First-principles data

With DFT (r2SCAN), we obtain for Mo substitution for Si at the (114)[1-10] symmetric tilt GB in C11b-type WSi₂ (1 solute atom per 0.82 nm²) (remark: not checked against measurements) a segregation energy from a substitutional site in bulk WSi2 (negative if bound) (most stable site) of -3.20 eV.

With DFT (r2SCAN), we obtain for Co replacing W at the coincidence heterointerface of the tetragonal polymorph of WSi₂, (110) face, and the Ti-terminated (111) face of TiN (substituting for W 3.4 Å from the interface plane, one solute atom per 0.71 nm², matched at 4:9 surface cells, rotated by 0.2°, TiN strained by 1.2% and 0.4%) (remark: not checked against measurements; an idealized interface, with no sites tried inside the TiN) a segregation energy from a substitutional site in bulk WSi2 (negative if bound) of -0.14 eV.